r²SCAN+rVV10//rev-vdW-DF2 run on surface reaction SiH₄_ads → SiH₃_ads + H_ads on Mo(110) with 8.9 × 10¹⁴ cm⁻² of preadsorbed Cl, 1.12 nm² cell (remark: the same calculation in rev-vdW-DF2 missed its lab check on clean surfaces' barriers; an adsorbed state may be short-lived; it may split as it lands; the layer rearranges into a higher form than its reference, and a lower one may exist; the barrier may be far too high, as the top wasn't joined to the reactant; getting through the layer probably has a higher barrier; no saddle, as the path falls straight to the products) finished: energy of the proposed path's top above the adsorbed reactant = 0.22 eV
optB88-vdW//rev-vdW-DF2 run on reaction Ir(CH₂CHCH₂)₂(CH₂CCH₂)* → Ir(CH₂CHCH₂)₂* + CH₂CCH₂* on Si-terminated IrSi(011) (axes b < a < c) (remark: the same calculation in rev-vdW-DF2 missed its lab check; the barrier may be far too high, as the path may not begin at the reactant's lowest pose; no saddle was found on the path) finished: energy of the proposed path's top above the adsorbed reactant = 0.84 eV
optB88-vdW//rev-vdW-DF2 run on surface reaction WO(CH₃)Cl₃_ads → WOCl₃_ads + CH₃_ads over W(110) (remark: the same calculation in rev-vdW-DF2 missed its lab check; no saddle, as the path falls straight to the products; further bonds break past the saddle) finished: energy of the proposed path's top above the adsorbed reactant = 0.23 eV
optB88-vdW//rev-vdW-DF2 run on reaction MoH2(cyclo[CCHCHCHCH])(Cp)* → MoH2(Cp)* + cyclo[CCHCHCHCH]* on Si-terminated tetragonal MoSi2(112) (remark: the same calculation in rev-vdW-DF2 missed its lab check; the barrier may be far too high, as the path may not begin at the reactant's lowest pose; an earlier saddle may be higher; no saddle, and the path may rise further) finished: energy of the proposed path's top above the adsorbed reactant = 1.11 eV
r²SCAN+rVV10//rev-vdW-DF2 run on reaction Al(C2H5)3* → Al(C2H5)2* + C2H5* on Al-terminated θ-CuAl2(001) precovered with 15.7 Al per nm², 1.46 nm² cell (remark: the same calculation in rev-vdW-DF2 missed its lab check on clean surfaces' barriers; the surface itself rearranges; no saddle, as the path falls straight to the products) finished: energy of the proposed path's top above the adsorbed reactant = 0.01 eV, energy of the proposed path's top relative to the gas-phase reactant = -1.31 eV
r²SCAN+rVV10//rev-vdW-DF2 run on Al(acac)Cl* dissociation to AlCl* and acac* on Al/Rh-terminated RhAl(110), acac: acetylacetonate (remark: the same calculation in rev-vdW-DF2 missed its lab check; no saddle was found on the path) finished: energy of the proposed path's top above the adsorbed reactant = 1.17 eV
r²SCAN+rVV10//rev-vdW-DF2 run on Hf(NH)Cl₃* → Hf(HCl)NCl₂* on Hf/N-terminated HfN(100) (remark: the same calculation in rev-vdW-DF2 missed its lab check; the program warned about an electronic state; probably too high; no saddle, and the path may rise further) finished: energy of the proposed path's top above the adsorbed reactant = 3.38 eV
rev-vdW-DF2 run on reaction Ru(chd)(CO)3* → Ru(chd)(CO)2* + CO* on Ru(0001) precovered with 10.1 H per nm², 1.59 nm² cell, chd: 1,3-cyclohexadiene (remark: this method missed its lab check on clean surfaces' barriers; the search may have missed a lower arrangement of the layer; no saddle was found on the path) finished: energy of the proposed path's top above the adsorbed reactant = 0.10 eV, energy of the proposed path's top relative to the gas-phase reactant = -3.03 eV, energy of the proposed path's top less that on the clean surface, both relative to the gas = 0.51 eV
r²SCAN+rVV10//rev-vdW-DF2 run on SiH₃OH(ads) → SiH₂OH(ads) + H(ads) on Si-terminated Mo₃Si(110) (remark: the same calculation in rev-vdW-DF2 missed its lab check; no saddle was found on the path) finished: energy of the proposed path's top above the adsorbed reactant = 0.24 eV, energy of the proposed path's top relative to the gas-phase reactant = -1.48 eV
RPBE//rev-vdW-DF2 run on Ir(CH₃C(O)CC(CH₃)O)(C₂H₄)₂(ads) → Ir(C₂H₄)₂(ads) + CH₃C(O)CC(CH₃)O(ads) on Ir(111) (remark: no saddle, as the path falls straight to the products; the top lies below the separated reactants or products) finished: energy of the proposed path's top above the adsorbed reactant = -0.08 eV
r²SCAN+rVV10//rev-vdW-DF2 run on bond scission in SiH₂I₂* yielding SiH₂I* + I* on Si-terminated TiSi(210) (axes chosen so that b < c < a) (remark: the same calculation in rev-vdW-DF2 missed its lab check; it probably has a faster way to split; no saddle, as the path falls straight to the products) finished: energy of the proposed path's top above the adsorbed reactant = 0.13 eV, energy of the proposed path's top relative to the gas-phase reactant = -1.90 eV
rev-vdW-DF2 run on ligand dissociation step Al(CH₃CH(CH₂)CH₃)Cl_ads → AlCl_ads + CH₃CH(CH₂)CH₃_ads on the Al-terminated Al₃Ta(110) slab (remark: this method missed its lab check; no saddle, and the path may rise further; the top lies below the separated reactants or products) finished: energy of the proposed path's top above the adsorbed reactant = 0.62 eV
RPBE//rev-vdW-DF2 run on SiHI₂(ads) → SiHI(ads) + I(ads) on Si-terminated TaSi₂(101̄2) (remark: no saddle, as the path falls straight to the products) finished: energy of the proposed path's top above the adsorbed reactant = 0.03 eV
rev-vdW-DF2 run on Al–I bond cleavage (Al(N(CH₃)₂)2I* → Al(N(CH₃)₂)2* + I*) on the Al/Sc termination of Al₃Sc(111) (remark: this method missed its lab check; no saddle, as the path falls straight to the products) finished: energy of the proposed path's top above the adsorbed reactant = 0.02 eV, energy of the proposed path's top relative to the gas-phase reactant = -2.18 eV
RPBE//rev-vdW-DF2 run on Al(C₂H₅)₃(a) → Al(C₂H₅)₂(a) + C₂H₅(a), IrAl(110), Al/Ir termination (remark: a bond is so stretched that an adsorbate may be little more than its pieces; it probably has a faster way to split; no saddle, as the path falls straight to the products; the top lies below the separated reactants or products) finished: energy of the proposed path's top above the adsorbed reactant = -0.05 eV
optB88-vdW//rev-vdW-DF2 run on Ta(NH)Cl₃(ads) → Ta(NH)Cl₂(ads) + Cl(ads) on ε-TaN(101̄1) (N termination) (remark: the same calculation in rev-vdW-DF2 missed its lab check; no saddle, as the path falls straight to the products; the top lies below the separated reactants or products) finished: energy of the proposed path's top above the adsorbed reactant = -0.02 eV